crystal & system & method & remark & result \\
\hline
(2×1)-reconstructed Ge(100) surface with each dimer capped by one OH and one H and all OH on the same side of the row & band of the Ge-O stretch of O bonded to Ge and Hf (mixed with the Hf-O stretch of O bonded to Ge and Hf; one mode per cell) at the reacting site after the step O-H* + HfCl4 → O-HfCl3* + HCl, A$_{cell}$ = 1.3 nm² & r²SCAN+rVV10 & the product may have lower forms & average length of the stretching bonds 1.804 Å; bond-projected interatomic force constant in Cartesian coordinates 16.2 eV/Å²; contribution of the assigned motion to the band 41 % \\
silicon (Si) & point defect $\mathrm{Zn_{i}}$, energetically preferred configuration in each charge state & HSE & - & relaxation volume ΔV$_{rel}$ of the 0 charge state 10.3 Å^3; dE_f/dε for biaxial strain in the (001) plane, tension positive, q = 0 -79 meV/%; strain coefficient of the formation energy for uniaxial stress along [110], tension positive, charge state q = 0 -37 meV/% \\
gas-phase reaction Ti(NMe2)3(OSiH3) → Ti(NMe2)2(OSiH3) + NMe2 & - & CCSD(T)//PBE0-D3(BJ) & not checked against measurements & bond dissociation enthalpy at 298 K 344.5 kJ mol⁻¹ \\
CH$_3$C(CH$_2$)CH$_3$* → CH$_3$C(CH)CH$_3$* + H* on Rh(111) & - & r²SCAN+rVV10//rev-vdW-DF2 & the same calculation in rev-vdW-DF2 missed its lab check; the slab's lower magnetic state isn't used & energy barrier for the surface reaction from the adsorbed initial state 0.39 eV; energy of the activated complex relative to the reactant in the gas phase -1.23 eV \\